First-principles data

At the DFT (r2SCAN) level, orthorhombic AgUS3 (silver uranium sulfide) in Pnma, #62 shows an incompressibility of 49 GPa.

According to DFT (r2SCAN), tetragonal Sr2AgHg2(AsO4)3 in I41/acd, #142 has an incompressibility of 94 GPa.

At the DFT (r2SCAN) level, hexagonal Re5RuB12 (rhenium ruthenium boride) in P-62m, #189 shows an incompressibility of 347 GPa.

At the DFT (r2SCAN) level, trigonal CoNi2Si6 (cobalt nickel silicide) in P-3m1, #164 shows an incompressibility of 182 GPa.

According to DFT (r2SCAN), CaSn2(OH)6 in R-3 has an incompressibility of 17 GPa.

At the r2SCAN+rVV10 level, YSnS2 in R-3m shows an incompressibility of 51 GPa.

According to DFT (r2SCAN), Ni3IrZn4 in P4/mmm has an incompressibility of 183 GPa.

According to r2SCAN+U, monoclinic BaCu6O4 (barium copper oxide) in P21/c, #14 has an incompressibility of 73 GPa.